When the silver chromium chloride Ag$_5$Cr$_2$Cl$_{12}$ (space group C2/m) is calculated with r2SCAN+U, the calculated band gap E$_g$ is 0.00 eV. When AcCCl (space group C2/m) is calculated with HSE06, the calculated band gap E$_g$ is 0.00 eV.